Calculated properties

rubidium manganese tribromide [No. 194], magnetic ordering: ferromagnetic by DFT-PBE -> largest spin moment on one atom 4.303 μB; vs experiment: RbMnBr3 (CsNiCl3 type, P63/mmc): ordered moment 3.6 μB (for Mn, extrapolated to 0 K, neutron diffraction)
molybdic oxide-II by rVV10 -> bulk modulus 56 GPa
Co2 P2 Re1 W1 [No. 31] by DFT-PBE -> volume 12.1 Å³/atom
Pd4Ge2Si3 [Amm2] by r²SCAN+rVV10 -> density of states within about 0.2 eV of the Fermi level 0.332 states/eV per atom
As1 Ga1 In1 Sb1 [No. 25], biaxial ε∥ = -1.5%, (001) plane by DFT-PBEsol -> longest distance from As to its first shell of neighbours 2.634 Å, strain normal to the (001) plane 1.491 %
Ge1 O8 Sn1 Ti2 [No. 143], 1.5 GPa by PBEsol+U -> mean electron effective mass 1.46 m_e
Mg4 O8 Si1 Sn1 [No. 216] by SevenNet-0 (machine-learned potential) -> bulk modulus 144 GPa
Fe1 Se4 Ta1 [No. 65] by DFT-PBE (remark: not the ground state) -> volume 21.4 Å³/atom
Hf1 O8 Ru1 Ti2 [No. 89] by DFT-HSE06 (remark: doubtful: the step to a band edge, which was taken from another method's bands, may not hold here) -> calculated smallest direct gap 2.164 eV
ZrSiO4 [I-4m2] by r²SCAN+rVV10 -> bulk modulus 213 GPa; vs experiment: ZrSiO4 (zircon, I41/amd): bulk modulus 227 GPa (single crystal, 298 K, assumed K' of 6.5; data considered anomalous, high-pressure X-ray diffraction)
Hf1 O6 Pb2 Sn1 [No. 225] by PW91 (remark: doubtful: it includes the strain energy of another functional's geometry) -> formation energy -1.96 eV/atom
Ag5 Bi2 Cu1 [No. 6] by PET-MAD-S 1.6 (machine-learned potential) -> lowest optical phonon at the zone centre (negative if imaginary) 41.53 cm⁻¹
F6 Mg1 Pb1 [No. 123] by DFT-PBE (remark: doubtful) -> density of states within about 0.2 eV of the Fermi level 0.374 states/eV per atom
Fe2 Hf1 O6 Ti1 [No. 146], 1.5 GPa by DFT (LDA) -> volume 9.4 Å³/atom
Bi4 S3 Te3 [No. 160], biaxial ε∥ = -0.5%, (0001) plane by PBE+D3(BJ) -> lattice constant a 4.166 Å, lattice constant c 58.01 Å, density 7.513 g/cm³, mean distance to the nearest neighbour 2.949 Å, shortest distance from S to its first shell of neighbours 2.769 Å, longest distance from S to its first shell of neighbours 3.000 Å
Pd1 S6 Sb2 [No. 12] by rev-vdW-DF2 -> volume 21.6 Å³/atom